formula; system; theory; remark; log10 of the equilibrium fractional coverage by the intact molecule, ignoring reactions (250 °C)
bare W(110); "H2O adsorbed on a full inhibitor layer of trimethoxy(phenyl)silane (bound by SiPh(OMe)3 → SiC9H13O3* + ½ H2; 1.3 per nm²), 1.48 nm² cell, gas at 10 Pa"; transition-state theory on r2SCAN+rVV10; "this method missed its lab check on layers' densities and losses; includes a rearrangement of the surface; some of the layer's molecules broke further as it was packed"; -3.7